ωB97M-V/SMD//B3LYP-D4 predicts that the second transition state in the aqueous cleavage of the Ge-Si bond of GeH2(SiH3)-SiH3 (a cluster model of SiGe) by water (4 further explicit waters, in pure water, direct path with no adduct; at this point: Ge-O breaks and H transfer) has a partial charge on the central Ge from IAO population analysis of 0.60 e and a leaving Si atom charge (IAO) of -0.13 e. ωB97M-V/SMD//B3LYP-D4 gives the second transition state in the aqueous cleavage of the Ge-Si bond of GeH2-Si on an edge of a ten-atom cage cut from silicon and capped with H, as on a (100) face, with Si elsewhere (a cluster model of SiGe) by F⁻ (3 further explicit waters, etchant at 1 mol/L, direct path with no adduct; at this point: Ge-F breaks and H transfer) a partial charge on the central Ge from IAO population analysis of 0.68 e and a leaving Si atom charge (IAO) of -0.18 e. ωB97M-V/SMD//B3LYP-D4 predicts that the second transition state in the aqueous cleavage of the Ge-Ge bond of GeH3-GeH3 (a cluster model of germanium) by OH⁻ with N(CH3)4⁺ (3 further explicit waters, etchant at 1 mol/L, its parts already together, direct path with no adduct; at this point: H transfer) (remark: a structure keeps a stray imaginary mode) has a partial charge on the central Ge from IAO population analysis of 0.78 e and a leaving Ge atom charge (IAO) of -0.06 e. ωB97M-V/SMD//B3LYP-D4 predicts that the third intermediate in the aqueous oxidation of the Ge-Si bond of GeH2F-SiH3 (a cluster model of SiGe) by HO2⁻ (3 further explicit waters, etchant at 1 mol/L, multistep oxidation; at this point: with the bond broken and nothing in its place) has a partial charge on the central Ge from IAO population analysis of 0.12 e and a leaving Si atom charge (IAO) of 1.01 e. ωB97M-V/SMD//B3LYP-D4 predicts that the second intermediate in the aqueous cleavage of the Ge-Ge bond of Ge(GeH3)(OH)F-GeH3 (a cluster model of germanium) by F⁻ (3 further explicit waters, etchant at 1 mol/L, associative path; at this point: with the bond broken and a new group on the center) has a partial charge on the central Ge from IAO population analysis of 1.42 e and a leaving Ge atom charge (IAO) of -0.40 e.